{"compound": "cubic Cs2Ni2W3O12", "space_group": "P213, no. 198", "system": "temperature: 300", "method": "Boltzmann equation in r2SCAN", "remark": "without scattering by spins", "κl,avg (300 K, phonon BTE, r2SCAN) [W/(m K)]": 0.86, "r2SCAN BTE phonon thermal conductivity κph in the direction of poorest heat conduction at room temperature [W/(m K)]": 0.86, "κph anisotropy ratio (max/min, 300 K, r2SCAN-BTE)": 1.00}
{"compound": "monoclinic Ge3P5", "space_group": "C2/m, no. 12", "system": "temperature: 300", "method": "Boltzmann equation in r2SCAN", "remark": "relaxed again to a c axis 6% shorter than its try's", "κl,avg (300 K, phonon BTE, r2SCAN) [W/(m K)]": 20.75, "lattice thermal conductivity along the least conductive direction at room temperature (r2SCAN) [W/(m K)]": 2.64, "lattice thermal conductivity anisotropy κ_max/κ_min at room temperature (r2SCAN)": 17.9, "mean relative phonon linewidth at room temperature (r2SCAN) [%]": 0.4, "ratio of coherence conductivity κc to total lattice thermal conductivity κL at room temperature (BTE with the r2SCAN functional) [%]": 0.32}
{"compound": "Pt2HfO6", "space_group": "P42/mnm", "system": "temperature: 300", "method": "Boltzmann equation in r2SCAN", "κl,avg (300 K, phonon BTE, r2SCAN) [W/(m K)]": 19.22, "r2SCAN BTE phonon thermal conductivity κph in the direction of poorest heat conduction at room temperature [W/(m K)]": 18.53, "κph anisotropy ratio (max/min, 300 K, r2SCAN-BTE)": 1.11, "mean fractional phonon linewidth at room temperature from r²SCAN Boltzmann transport calculations [%]": 0.76, "ratio of coherence conductivity κc to total lattice thermal conductivity κL at room temperature (BTE with the r2SCAN functional) [%]": 1.74}
{"compound": "triclinic CuNb3O8", "space_group": "P-1, no. 2", "system": "temperature: 300", "method": "Boltzmann equation in r2SCAN", "κl,avg (300 K, phonon BTE, r2SCAN) [W/(m K)]": 4.59, "r2SCAN BTE phonon thermal conductivity κph in the direction of poorest heat conduction at room temperature [W/(m K)]": 1.69, "κph anisotropy ratio (max/min, 300 K, r2SCAN-BTE)": 3.85, "mean fractional phonon linewidth at room temperature from r²SCAN Boltzmann transport calculations [%]": 3.27, "ratio of coherence conductivity κc to total lattice thermal conductivity κL at room temperature (BTE with the r2SCAN functional) [%]": 16.35}
{"compound": "monoclinic Sr2LaAlO5", "space_group": "P21/c, no. 14", "system": "temperature: 300", "method": "Boltzmann equation in r2SCAN", "κl,avg (300 K, phonon BTE, r2SCAN) [W/(m K)]": 2.00, "r2SCAN BTE phonon thermal conductivity κph in the direction of poorest heat conduction at room temperature [W/(m K)]": 1.79, "κph anisotropy ratio (max/min, 300 K, r2SCAN-BTE)": 1.29, "mean relative phonon linewidth at room temperature (r2SCAN) [%]": 3.5, "relative coherence contribution to the lattice thermal conductivity at room temperature (r2SCAN) [%]": 28}
{"compound": "cubic beryllium aluminium oxide", "space_group": "Fd-3m, no. 227", "system": "temperature: 300, grain: 20", "method": "Boltzmann equation in r2SCAN", "κl,avg (300 K, phonon BTE, r2SCAN) [W/(m K)]": 34.96, "r2SCAN BTE phonon thermal conductivity κph in the direction of poorest heat conduction at room temperature [W/(m K)]": 34.96, "κph anisotropy ratio (max/min, 300 K, r2SCAN-BTE)": 1.00, "mean fractional phonon linewidth at room temperature from r²SCAN Boltzmann transport calculations [%]": 0.54, "ratio of coherence conductivity κc to total lattice thermal conductivity κL at room temperature (BTE with the r2SCAN functional) [%]": 2.61, "average lattice thermal conductivity at room temperature for a grain size of 20 nm (r2SCAN) [W/(m K)]": 12.5, "experiment": "BeAl2O4 (alexandrite, Pnma): thermal conductivity 0.23 W/(cm K) (300 K)"}
{"compound": "tetragonal AgCu2Cd2V3O12", "space_group": "I41/a, no. 88", "system": "temperature: 300", "method": "Boltzmann equation in r2SCAN", "remark": "without scattering by spins", "κl,avg (300 K, phonon BTE, r2SCAN) [W/(m K)]": 1.14, "r2SCAN BTE phonon thermal conductivity κph in the direction of poorest heat conduction at room temperature [W/(m K)]": 0.90, "κph anisotropy ratio (max/min, 300 K, r2SCAN-BTE)": 1.40}
{"compound": "tetragonal KMg3GeAs", "space_group": "P4/nmm, no. 129", "system": "temperature: 300", "method": "Boltzmann equation in r2SCAN", "κl,avg (300 K, phonon BTE, r2SCAN) [W/(m K)]": 4.57, "lattice thermal conductivity along the least conductive direction at room temperature (r2SCAN) [W/(m K)]": 1.52, "lattice thermal conductivity anisotropy κ_max/κ_min at room temperature (r2SCAN)": 4, "mean relative phonon linewidth at room temperature (r2SCAN) [%]": 1.3, "ratio of coherence conductivity κc to total lattice thermal conductivity κL at room temperature (BTE with the r2SCAN functional) [%]": 4.54}
{"compound": "KLaSn3Te5", "space_group": "R3m", "system": "temperature: 300", "method": "Boltzmann equation in r2SCAN+rVV10", "κl,avg (300 K, phonon BTE, r2SCAN) [W/(m K)]": 1.09, "r2SCAN BTE phonon thermal conductivity κph in the direction of poorest heat conduction at room temperature [W/(m K)]": 0.73, "κph anisotropy ratio (max/min, 300 K, r2SCAN-BTE)": 1.75, "mean fractional phonon linewidth at room temperature from r²SCAN Boltzmann transport calculations [%]": 2.27, "ratio of coherence conductivity κc to total lattice thermal conductivity κL at room temperature (BTE with the r2SCAN functional) [%]": 15.78}
{"compound": "orthorhombic ZnGa2GeN4", "space_group": "Pmn21, no. 31", "system": "temperature: 300, grain: 20", "method": "Boltzmann equation in r2SCAN", "κl,avg (300 K, phonon BTE, r2SCAN) [W/(m K)]": 91.22, "r2SCAN BTE phonon thermal conductivity κph in the direction of poorest heat conduction at room temperature [W/(m K)]": 88.86, "κph anisotropy ratio (max/min, 300 K, r2SCAN-BTE)": 1.06, "mean fractional phonon linewidth at room temperature from r²SCAN Boltzmann transport calculations [%]": 0.45, "ratio of coherence conductivity κc to total lattice thermal conductivity κL at room temperature (BTE with the r2SCAN functional) [%]": 0.26, "average lattice thermal conductivity at room temperature for a grain size of 20 nm (r2SCAN) [W/(m K)]": 9.5}
{"compound": "Th3P4-type Th3Sb4", "system": "temperature: 300", "method": "Boltzmann equation in r2SCAN", "κl,avg (300 K, phonon BTE, r2SCAN) [W/(m K)]": 2.78, "r2SCAN BTE phonon thermal conductivity κph in the direction of poorest heat conduction at room temperature [W/(m K)]": 2.78, "κph anisotropy ratio (max/min, 300 K, r2SCAN-BTE)": 1.00, "mean fractional phonon linewidth at room temperature from r²SCAN Boltzmann transport calculations [%]": 0.68, "ratio of coherence conductivity κc to total lattice thermal conductivity κL at room temperature (BTE with the r2SCAN functional) [%]": 6.91, "experiment": "thermal conductivity 7.48 W/(m K)"}
{"compound": "trigonal K2Al4GeSiAs2", "space_group": "P3m1, no. 156", "system": "temperature: 300", "method": "Boltzmann equation in r2SCAN+rVV10", "κl,avg (300 K, phonon BTE, r2SCAN) [W/(m K)]": 6.00, "lattice thermal conductivity along the least conductive direction at room temperature (dispersion-corrected r2SCAN) [W/(m K)]": 1.93, "lattice thermal conductivity anisotropy κ_max/κ_min at room temperature (dispersion-corrected r2SCAN)": 4.2, "mean relative phonon linewidth at room temperature (dispersion-corrected r2SCAN) [%]": 1.2, "ratio of coherence conductivity κc to total lattice thermal conductivity κL at room temperature (BTE with the r2SCAN functional) [%]": 2.11}